DFT results

Crystal; Symmetry; Method; Energy above hull [meV/atom]; Cohesive energy [eV/atom]; Density [g/cm³]
C12H13N5O5; P21; r²SCAN+rVV10; 157; 4.99; 1.64